DFT results

1. gaseous RhO3, name: rhodium trioxide: ωB97X-D3(BJ) shortest Rh–O bond length (central atom to ligand) 1.675 Å, max. central atom-ligand distance d(Rh-O) 1.707 Å, minimum bond angle θ(O–Rh–O) 112 deg, largest angle subtended at Rh by two O atoms 124 deg
2. gaseous Rh(OH)3⁻, doublet, anion of: trihydroxorhodium: ωB97X-D3(BJ) shortest Rh–O bond length (central atom to ligand) 1.949 Å, max. central atom-ligand distance d(Rh-O) 1.985 Å, minimum bond angle θ(O–Rh–O) 93 deg, largest angle subtended at Rh by two O atoms 175 deg